Task: estimate the LAK on r2SCAN geometries result for a Ga atom (bonded to 4 O; 3.25 Å from the defect) at interstitial H (charge -1; as H on metal; nearest metals Ga at 1.5 Å, Ga at 3.0 Å, Ga at 3.0 Å, Ga at 3.2 Å and Ga at 3.3 Å) in amorphous In-Ga oxide (In:Ga = 1:5) (remark: such values missed their lab check; a learned potential made the glass; usually not the lowest form at this charge).
Answer: quadrupole coupling C_Q of ⁷¹Ga 13.0 MHz

Q: What does harmonic transition-state theory on optB88-vdW//rev-vdW-DF2 give for CH₃CH(CH₃)NCCH₃* → CH₃C(CH₃)NCCH₃* + H* on Al/Cu-terminated θ-CuAl₂(101) (remark: the same calculation in rev-vdW-DF2 missed its lab check on barriers)?
A: The log10 of the forward rate constant in s⁻¹ (200 °C) is -0.4, the log10 of the forward rate constant in s⁻¹ (300 °C) is 1.9, the log10 of the forward rate constant in s⁻¹ (400 °C) is 3.6 and the log10 of the backward rate constant in s⁻¹ (300 °C, per site at unit coverages) is 7.4.